Mg3ZnO4 (I-43m); HSE06; formation energy per atom: -2.45 eV per atom
MnSnAs2 (I-42d); r²SCAN; shear elastic modulus: 23 GPa; Young's modulus of elasticity: 60 GPa
CInMn3 (No. 221); r²SCAN; calculated density: 7.09 g/cm^3; decomposition energy ΔEd (compound minus competing phases): -44 meV per atom; cohesive energy: 4.05 eV per atom; density of states at the Fermi level: 0.47 per eV per atom
NiAs-type SV (No. 194), NSP calculation; r²SCAN; calculated density: 5.21 g/cm^3; cohesive energy: 4.82 eV per atom; density of states at the Fermi level: 0.73 per eV per atom [experiment: SV (hexagonal, P63/mmc): density = 4.89 g/cm³ (theoretical density)]